{"compound": "VPt3S4Se4", "space_group": "Pm, No. 6", "system": "freestanding sheet, layer number N = 1", "method": "DFT-r2SCAN", "remark": "doubtful: it includes the strain energy of another functional's geometry", "formation energy per atom [eV per atom]": -0.52}